Calculated properties

ordered CdTe₀.₂₅Se₀.₇₅ (P6₃mc) was studied in DFT-PBE (remark: doubtful: it includes the strain energy of another functional's geometry), where its formation energy referenced to the P63mc phases of CdTe and CdSe equals 6.642 meV per atom.

Within HSE03, ordered CdTe₀.₁₂₅Se₀.₈₇₅ (P3m1) (remark: doubtful: it includes the strain energy of another functional's geometry) is found to have a formation energy referenced to the P63mc phases of CdTe and CdSe of 5.969 meV per atom.